Calculated properties

Within DFT-LDA, AlB$_2$P$_2$Sb in P3m1 is found to have a formation energy of 0.0 eV/atom.